Calculated properties

When MgAuCu2 (I4/mmm, no. 139) is calculated with r2SCAN+SOC, the energy of formation is -0.2 eV per atom.
When Au3CuIn (P21/c) is calculated with DFT-HSE06 (remark: doubtful: it includes the strain energy of another functional's geometry), the energy of formation is -0.1 eV per atom.
When a sheet of TaMoTe4 (Pmn21) (1 layer) is calculated with HSE06+D3(BJ) (remark: doubtful: it includes the strain energy of another functional's geometry), the energy of formation is -0.2 eV per atom.
When a (10-10) slab of BaNiGa2 (R-3m, no. 166) (6.0 Å film) is calculated with WC, the calculated band gap is 0.0 eV.